Calculated properties

| Crystal | Space group | Case | Functional | Remark | Density of states within about 0.2 eV of the Fermi energy [states/eV per atom] |
|---|---|---|---|---|---|
| AuF₂ | Cmce | freestanding sheet, thickness of 2 layers | DFT (LDA) | doubtful: the k-mesh, or the interpolation on it, may be too coarse | 0.394 |
| Hf2ZrNi | P4/mmm | (110) surface, 8.9 Å film | DFT-PBEsol | - | 1.030 |